Calculated properties

A substitutional sulfur dopant neighboring a substitutional tin dopant (S_{Ge}–Sn_{Ge}) in diamond-cubic Ge (expt. lattice, Q = +2) was studied in r²SCAN, where its mean QTAIM charge q(Ge) of 5 atoms 5.1 Å from the centre of the defect equals 0.01 e. an additional germanium atom in the amorphous Si2N2O matrix (charge state +2, ground-state site in each structural model, averaged over models) was studied in r²SCAN (remark: a learned potential made the glass; the guest binds to a flaw of the glass in some cells), where its net Bader charge of Ge equals 1.27 e and its net magnetic moment (spin) equals 0.0 Bohr magnetons.